Task: estimate the HSE06 on r2SCAN geometries result for AlN (P63mc) with As on 2.78% of the N sites (1.3×10²¹ cm⁻³) (periodic array of neutral dopants, at the undoped r2SCAN lattice, no spin-orbit coupling) (remark: not checked against measurements).
Answer: conduction electron group velocity as a fraction of the undoped band's at the filling level for one electron per dopant atom, corrected for folding by the dopant superlattice 0.96, fraction of spectral weight remaining in the unfolded conduction band at the one-electron-per-dopant filling level 74 %, As character of the conduction band at the Fermi level corresponding to one electron per dopant 1.0 % and site-projected conduction-band weight (replaced atom, before doping, at the level reached with one electron per dopant) 0.9 %